Computed values

1. BaMg₂SbBi [P3m1, #156], tin atom occupying an antimony lattice site, 1 in 9: vdW-DF-cx (remark: doubtful: it includes the strain energy of another functional's geometry) substitution energy 1.4 eV
2. BaI₂O₆ [C2/c, #15], cesium atom occupying a barium lattice site, 1 in 4: MS0 (remark: doubtful: it includes the strain energy of another functional's geometry) substitution energy 5.8 eV
3. CsHg₂InSe₄ [I222, #23], sulfur atom occupying a selenium lattice site, 1 in 16: HSE06 substitution energy 0.0 eV
4. BaYAgTe3 [Cmcm], Sr substituting for Ba, 1 in 6: rSCAN (remark: doubtful: it includes the strain energy of another functional's geometry) substitution energy 0.5 eV
5. CuInSTe [Cc, #9], bromine atom occupying a tellurium lattice site, 1 in 8: r2SCAN substitution energy 0.4 eV
6. B-niobium(V) oxide [C2/c, #15], zirconium atom occupying a niobium lattice site, 1 in 8: HSE06 substitution energy 0.6 eV
7. Pd₂Zn₃ [R3̄m, #166], gallium atom occupying a zinc lattice site (next to 6 Pd and 8 Zn), 1 in 21: r2SCAN substitution energy -0.2 eV
8. Pb5CdS3Se3 [Pmm2], N substituting for S (site 1 of 3), 1 in 6: HSE06 substitution energy 4.2 eV
9. SC16 gallium(III) arsenide, calcium atom occupying a gallium lattice site, 1 in 16: r²SCAN-L (remark: doubtful: it includes the strain energy of another functional's geometry) substitution energy -0.6 eV
10. L12 NbRu3 [Pm-3m], Ni substituting for Ru, 1 in 24: PBEsol substitution energy -0.3 eV
11. Ti₄CuGaN₂ [P6̄m2, #187], cobalt atom occupying a copper lattice site, 1 in 4: HSE06 substitution energy 0.7 eV
12. Pd4Zn2GaSn [P4/mmm], Ni substituting for Zn (14-fold site), 1 in 8: HSE06 substitution energy 0.6 eV
13. Ti₂Pd₉Ge [P4/mmm, #123], gold atom occupying a palladium lattice site (site 3 of 4), 1 in 36: HSE06 substitution energy 0.6 eV
14. NbS [P3m1], Re substituting for Nb, 1 in 18: r²SCAN+SOC (remark: doubtful: it includes the strain energy of another functional's geometry) substitution energy 3.2 eV
15. kesterite-type copper zinc tin sulfide, tellurium atom occupying a sulfur lattice site, 1 in 16: PBEsol substitution energy 1.0 eV
16. VSi2 [I4/mmm], Ge substituting for Si, 1 in 18: PBEsol substitution energy 0.6 eV
17. W3Mo3Al2 [Pmm2], Hf substituting for W (site 1 of 2), 1 in 12: MACE-MPA-0 (machine-learned potential) substitution energy 0.0 eV
18. CaTi2O4-type magnesium aluminum oxide, tellurium atom occupying an aluminum lattice site, 1 in 12: HSE06 substitution energy 10.5 eV
19. SrRh2As2 [I4/mmm], Sb substituting for As, 1 in 10: WC (remark: doubtful: it includes the strain energy of another functional's geometry) substitution energy 0.6 eV
20. hexagonal zirconium monoxide, zinc atom occupying a zirconium lattice site (6-fold site), 1 in 18: PET-MAD-S 1.6 (machine-learned potential) substitution energy 3.6 eV
21. Ga₃Al₂B₃P₈ [P222, #16], germanium atom occupying a gallium lattice site (site 2 of 2), 1 in 6: LDA (remark: doubtful: it includes the strain energy of another functional's geometry) substitution energy 1.2 eV
22. CaMgScIn [F4̄3m, #216], silver atom occupying a magnesium lattice site, 1 in 8: HSE06 substitution energy -0.5 eV
23. tetragonal zircon BiVO4 [I41/amd], In substituting for V, 1 in 6: HSE06 (remark: doubtful: it includes the strain energy of another functional's geometry) substitution energy 8.8 eV
24. Ti7Al [Fm-3m], Ga substituting for Al, 1 in 4: optPBE-vdW (remark: doubtful: it includes the strain energy of another functional's geometry) substitution energy -0.1 eV